First-principles data

* Mg6TiO8 (Fm-3m): DD-RSH-CAM theoretical band-gap energy 7.8 eV
* KBiO2 (C2/c): derived from HSE06, and from the study of self-trapping (r2SCAN, with the carrier's self-interaction removed), with any spin-orbit correction theoretical conduction band minimum relative to the small hole polaron level, with any spin-orbit correction to Eg 1.99 eV
* Hf5Nb5C9 (Cm), spin polarization neglected: r²SCAN D_calc 10.29 g cm⁻³, atomization energy per atom 7.85 eV/atom, D(EF) 0.302 per eV per atom
* α-Sr3(PO4)2 (R-3m): r2SCAN+rVV10 D_calc 4.59 g cm⁻³, formation energy ΔEcp relative to the most competing phases -63 meV/atom, atomization energy per atom 5.96 eV/atom; vs experimental value: density = 4.53 g/cm³ (trigonal)